Formula & Symmetry & Method & ΔE$_{f}$ [eV/atom] \\
\hline
SnHfCu$_{2}$ & P6$_{3}$/mmc, hexagonal & r2SCAN meta-GGA & -0.23 \\
Dy2Cu2Sn & P4/mbm & r2SCAN meta-GGA & -0.52 \\